Computed values

[r2SCAN meta-GGA] monoclinic HfO2 (P21/c), C on O's site next to Lu on Hf's site, charge +3, on the O site with 3 Hf at 2.04 to 2.14 Å, atom: Lu with 6 O at 2.11 to 2.29 Å, part of the defect: QTAIM atomic charge of Lu in the ground state = 2.19 e